Computed values

Q: What does r2SCAN+rVV10 give for one H2O molecule in a-As2Se3 (at one cell's bottleneck, centred 2.07 Å from the nearest atom of the undisturbed glass, closest contact H to Se 2.15 Å) (remark: not checked against measurements; a learned potential made the glass; one of the path's saddles is unconfirmed, so the barrier may be too low; a lower path may be missing)?
A: The barrier to permeation (highest point of the easiest path through the glass, relative to the free gas) is 0.40 eV, the barrier to diffusion (highest point of the easiest path through the glass, relative to the lowest site) is 0.91 eV and the zero-point correction to the barrier to permeation is 0.07 eV.

Task: estimate the r2SCAN+rVV10 result for one NH3 molecule in a-GeSe2 (at one cell's bottleneck, centred 2.15 Å from the nearest atom of the undisturbed glass, closest contact H to Se 2.62 Å) (remark: not checked against measurements; a learned potential made the glass; one of the path's saddles is unconfirmed, so the barrier may be too low; a lower path may be missing).
Answer: barrier to permeation (highest point of the easiest path through the glass, relative to the free gas) 0.25 eV, barrier to diffusion (highest point of the easiest path through the glass, relative to the lowest site) 1.34 eV and zero-point correction to the barrier to permeation 0.06 eV